HSE06 predicts that HfSeS (space group #156) has a computed band gap of 1.47 eV.